Calculated properties

Nb1 O4 P1 [C2/c, monoclinic] | r²SCAN | volume: 11.1 Å³ per atom
CaC2-type barium dioxide | r²SCAN+rVV10 | density: 5.73 g/cm³ | energy above competing phases: -208 meV/atom | cohesive energy: 4.78 eV/atom; vs measured: density 5.43 g/cm³ (tetragonal)
Ca1 Ni5 Si3 [Cmcm, orthorhombic] | r²SCAN | adsorption energy of O by r2SCAN: -1.10 eV
Nb1 O6 Sc1 Sr2 [P2_1/c, monoclinic] | r²SCAN | shear modulus: 89 GPa | Young's modulus: 227 GPa
(001) Co4 Ga1 Mn3 surface [I4/mmm, tetragonal] | r²SCAN | adsorption energy of C by r2SCAN: 0.929 eV | adsorption energy of CH3 by r2SCAN: 0.44 eV | adsorption energy of C less that of CH3 by r2SCAN: 0.49 eV
As1 Sb1 Sr3 [P2_1/c, monoclinic] | r²SCAN+rVV10 | formation energy: -1.27 eV per atom
Ca2 Mo1 O5 [C2, monoclinic], gap: HSE06, wavelength: 589, thickness: 500 | r²SCAN with independent particles and HSE06's gap, at long wavelengths | long-wave refractive index by independent particles: 1.96 | long-wave birefringence by independent particles: 0.141
cubic pyrochlore cadmium niobate | HSE06 with spin-orbit coupling where it matters, over all directions | electron effective mass: 0.38 electron masses
(100) Br5 Cs3 Pd1 surface [P4/mbm, tetragonal] | r²SCAN+rVV10 | surface energy: 0.19 J/m²
Mn3 Mo1 Ni12 [P4/mmm, tetragonal] | r²SCAN (remark: the magnetic order is undecided) | largest atomic moment: 3.64 μB | magnetisation: 0.00 T | size of the spin polarisation at Fermi level: 0.00 % | lead of parallel spins over the best other order: -1 meV per magnetic atom
Fe3 Ge1 Zr2 [P6_3/mmc, hexagonal] | GGA-PBEsol (remark: the magnetic order is undecided) | magnetic moment: 0.66 μB per atom
Ba24 Mn7 O40 Sb1 [Imm2, orthorhombic] | r²SCAN+U | formation energy: -2.63 eV per atom
(211) B2 YAl surface | r²SCAN | work function: 3.12 eV
(01-13) discandium carbide surface [P-3m1, trigonal] | r²SCAN | surface energy: 1.20 J/m²
GaV3O9 [P21/m] | HSE | computed least direct gap: 1.81 eV | density: 4.59 g/cm³ | energy above competing phases: 227 meV/atom
(001) N1 Pt1 Ti2 surface [Cmcm, orthorhombic] | r²SCAN | surface energy: 1.80 J/m²